Computed values

Within r2SCAN, a neutral Ru antisite on the Al site (Ru_Al) in intermetallic RuCu3Al8 (No. 221) (24-site supercell) is found to have a density of states within about 0.4 eV of the Fermi level of 0.399 states/eV per atom.
The neutral O vacancy (V_O) (site 2 of 3) in strontium iridium zinc oxide SrIrZnO5 (No. 15) (32-site supercell) was studied in PBEsol (remark: doubtful: the cells may be in different spin or electronic states, so their differences needn't come from the stated change), where its density of states within about 0.4 eV of the Fermi level equals 0.528 states/eV per atom, its spin polarisation near the Fermi level equals -6.70 %, its net spin moment of the cell equals 1.377 μB and its largest spin moment on one atom equals 0.806 μB.
Within PBEsol, Si6CSn4Ge (No. 1) is found to have a density of states within about 0.4 eV of the Fermi level of 0.111 states/eV per atom.
Within BLYP, Fe substituting for Ti in Ti2Rh (I4/mmm) (1 in 18) is found to have a density of states within about 0.4 eV of the Fermi level of 0.790 states/eV per atom, a spin polarisation near the Fermi level of 7.52 %, a net spin moment of the cell of 2.776 μB and a largest spin moment on one atom of 2.438 μB.
The neutral Ni vacancy (V_Ni) in platinum nickel antimonide PtNiSb4 (No. 10) (24-site supercell) was studied in r2SCAN, where its density of states within about 0.4 eV of the Fermi level equals 0.395 states/eV per atom.
Substitutional Co on the Cu site (Co_Cu) in titanium copper gallium nitride Ti4CuGaN2 (No. 187) (1 of 4 replaced) was studied in HSE06, where its density of states within about 0.4 eV of the Fermi level equals 0.358 states/eV per atom.
Substitutional Bi on the Si site (Bi_Si) in calcium gold silicide Ca5AuSi2 (No. 69) (1 of 8 replaced) was studied in HSE03 (remark: doubtful: the average over energy may be far from the value at the Fermi level itself, and can even change the other way), where its density of states within about 0.4 eV of the Fermi level equals 0.454 states/eV per atom.
HfZr4Ag (P4/mmm) was studied in r2SCAN, where its density of states within about 0.4 eV of the Fermi level equals 1.054 states/eV per atom.
A neutral H interstitial in Ni8Si (I4/mmm) (27-atom cell) was studied in MS-B86bl, where its density of states within about 0.4 eV of the Fermi level equals 0.902 states/eV per atom, its spin polarisation near the Fermi level equals -48.26 %, its net spin moment of the cell equals 10.49 μB and its largest spin moment on one atom equals 0.511 μB.
intermetallic VMnIr2 (No. 123) was studied in BEEF-vdW (remark: doubtful), where its density of states within about 0.4 eV of the Fermi level equals 0.882 states/eV per atom, its spin polarisation near the Fermi level equals -34.12 % and its largest spin moment on one atom equals 2.452 μB.
Within optB88-vdW, the niobium tungsten aluminum carbide NbWAlC (No. 164) is found to have a density of states within about 0.4 eV of the Fermi level of 0.432 states/eV per atom.
Within PBEsol, intermetallic Zr5Zn (No. 123) is found to have a density of states within about 0.4 eV of the Fermi level of 1.147 states/eV per atom.